Computed values

compound; symmetry; system; functional; remark; result
ABC-type thermal ALD of Mo on Mo(110) (A = MoOCl4, B = O2, C = H2); -; doses: 10 Pa for 2 s then 100 Pa for 10 s then 100 Pa for 10 s, with 5 s purges; a mean-field microkinetic model on rev-vdW-DF2 (worse than guessing on published processes); "this model missed its lab check; saturation is unsure, as dense layers rebuild the surface; no growth of Mo, with solid MoO2 favoured; that may be false, as this functional puts deposition too far uphill"; "net Mo gain per ALD cycle at a substrate temperature of 100 °C 0.00 atoms/nm²; net Mo gain per ALD cycle at a substrate temperature of 200 °C 0.00 atoms/nm²; net Mo gain per ALD cycle at a substrate temperature of 300 °C 0.00 atoms/nm²; net Mo gain per ALD cycle at a substrate temperature of 400 °C 0.00 atoms/nm²"
AlCl3 adsorbed on the clean MgO(100) surface; -; not dissociated, surface concentration 0.71E14 cm-2; ωB97M-V//r2SCAN+rVV10; "not checked against measurements; counts from the monomer, though the vapour can be largely dimers"; adsorption energy (negative if bound) -2.92 eV
interstitial Cl in amorphous In-Ga-Zn oxide (In:Ga:Zn = 2:1:1); -; at a site where it rests at charge -1 as a chloride ion, with Cl bonded to Zn at 2.33 Å, Zn at 2.60 Å, Fermi level at the conduction band minimum, against ½Cl2; DFT-HSE06; "a learned potential made the glass; not checked against measurements; one site in one model"; formation energy of the defect in the -1 charge state -1.15 eV
Ca and Si co-doped wurtzite AlN (8.33% and 8.33% of cation sites, respectively); -; (0001) film, -3% biaxial strain, one Al40Ca4Si4N48 SQS; DFT-r2SCAN; not checked against measurements; open-circuit LA velocity along c, vL^D 11.07 km s⁻¹
Sc2Ir5SiB2; P4/mbm; geometry optimized at the r²SCAN level; PBEsol + Boltzmann transport with a constant mean free path; "the same calculation in r2SCAN missed its lab check; so anisotropic that a polycrystal's value can lie far from the mean"; "low-field Hall coefficient R0 for H ∥ a at T = 295 K -1.72 ×10⁻¹⁰ m³/C; low-field ordinary Hall coefficient RH at 295 K for B ∥ c -16.5 ×10⁻¹⁰ m³/C; direction-averaged initial slope dρ_H/dB of the ordinary Hall resistivity at 295 K (negative if electron-like) -6.64 ×10⁻¹⁰ m³/C"
aqueous cleavage of the Ga-O bond of Ga(OH)2(H2O)-OIn(OH)2(H2O) (a cluster model of an oxide of In, Ga, Zn or Sn, such as IGZO or ITO) by H2O2 (keeping its O-O bond); -; 1 M etchant, 3 more waters treated explicitly, bond from the metal to the incoming group forms first; LC-ωPBE-D3(BJ)/SMD//B3LYP-D4; "this method missed its lab check; the change with temperature is unreliable; the metal has fewer neighbors than in many solids, so may react far more easily than its film; the metal may hold too few waters; ωB97M-V's barriers on metals are below measured ones; forms with a further bridge, which can be much lower, were left out"; log10 of the Eyring rate constant per bond (s⁻¹) at 80 °C and 1 M etchant 6.2
organosilicate glass (SiCOH) with 25% of its bridges as Si-CH2-Si (Si32C16O48H32 model); -; reaction Si-C + H2O → Si-OH + H-C of one molecule with one Si-C bond, scission of a representative 1.86 Å bond, with 2 O and 2 C around the attacked silicon and 2 H and 2 Si around the leaving carbon, whose other bonds lie 108°, 110° and 118° from it; PBE0-D3(BJ) on r2SCAN+rVV10 geometries; the glass is a bond-switching model; "computed supercell bandgap at the Γ point prior to insertion of the molecule 7.01 eV; computed supercell band gap at Γ with the unreacted molecule nearby 7.03 eV; computed supercell bandgap at the Γ point in the transition state 6.90 eV; computed zone-centre energy gap of the cell at the product geometry 7.03 eV"
gas-phase electron-impact dissociative ionization SiF2Br2 + e⁻ → Br⁺ + SiF2Br + 2e⁻; -; -; r2SCAN-D4//ωB97X-D3(BJ); not checked against measurements; thermodynamic energy threshold E_thr at 0 K 15.82 eV
missing oxygen atom in amorphous In-Ga oxide with an In-to-Ga atomic ratio of 2:1; -; EF at CBM, ½O2 as reference state, 180-atom structure no. 1; DD-PBE0; "a learned potential made the glass; not checked against measurements"; "defect formation energy at the lowest-energy site, q = +2 2.28 eV; defect formation energy at the lowest-energy site, q = 0 2.50 eV"
the gas-phase reaction [La(SMe)3]2 → 2 La(SMe)3; -; -; r2SCAN-D4//PBE0-D3(BJ); not checked against measurements; dissociation enthalpy ΔH at 298 K 254.3 kJ mol⁻¹
non-crystalline SiO2 carrying 4.1 OH per nm² of surface; -; "Zr atom (in a molecule with no bond to the surface; bonded to 4 N) of intact adsorbed Zr(NEtMe)4, areal coverage of 0.69 per square nanometer"; r2SCAN on r2SCAN+rVV10 geometries; "one small patch, and a learned potential made the glass; the surface is metastable, as it has a lower form; at best metastable, as a reacted form is lower"; "ground-state Bader charge of Zr 2.33 e; final-state Bader charge of Zr, including the core-hole charge 2.23 e; Bader electrons gained by the adsorbate upon core-hole creation (overestimates the charge transfer) 0.09"
Si-I; -; Ag substitutional (Ag(Si)), charge 0, spin 1/2, about Cs symmetry, nucleus: Si with 3 Si at 2.32 to 2.35 Å and 1 Ag at 2.48 Å, 3.97 Å from the atom with the most spin; DD-PBE0 on HSE06 geometries; "not the lowest state that a search found; not HSE06's ground state; may be spin-contaminated; sensitive to the k-mesh; rough, as it's sensitive to the k-mesh; the isotropic part lacks core polarization"; "A_iso(²⁹Si) 114 MHz; ²⁹Si dipolar hyperfine coupling T (A∥ = a_iso + 2T) 33.0 MHz"
SnO2 (P42/mnm) with As on 4.17% of the Sn sites (1.1×10²¹ cm⁻³); -; periodic array of neutral dopants, at the undoped r2SCAN lattice, no spin-orbit coupling; LAK on r2SCAN geometries; not checked against measurements; number of free electrons per dopant atom 1
OH on free-standing graphene; -; not dissociated, surface concentration 0.77E14 cm-2; r2SCAN+rVV10; -; "shortest adsorbate–surface O–C distance 1.49 Å; largest change in O-H bond length on adsorption -0.007 Å"
Σ13 [001] STGB with a (510) boundary plane in FCC Ir; -; -; DFT-PBEsol; the same calculation in r2SCAN missed its lab check; GB energy 2.060 J/m²
amorphous In-Ga-Zn-O (In:Ga:Zn = 1:1:2); -; "In atom (bonded to 6 O; to 5 O without the defect; 2.87 Å from the defect) at interstitial H (charge -1; as a hydroxyl; nearest metals Ga at 2.5 Å, Zn at 2.8 Å, In at 2.9 Å, Ga at 3.0 Å and Zn at 3.3 Å)"; DFT-r2SCAN; "such values missed their lab check, which had only other elements; a learned potential made the glass; metals trap two of the electrons, and in HSE06 such forms are almost never as stable as charge +1; includes a lasting rearrangement of the glass"; "quadrupole coupling constant C_Q of ¹¹⁵In -203 MHz; EFG tensor asymmetry 0.04"